Computed values

MoCl5 adsorbed on Si0.5Ge0.5(100)-(2×1), with one Cl on each dimer atom, coverage 0.82 per nm², intact
functional: r2SCAN+rVV10
remark: one random arrangement of the alloy
minimum nonbonded Mo(ads)···Cl(surf) distance: 3.34 angstrom
largest Mo-Cl bond length change, adsorbed minus free molecule: 0.053 angstrom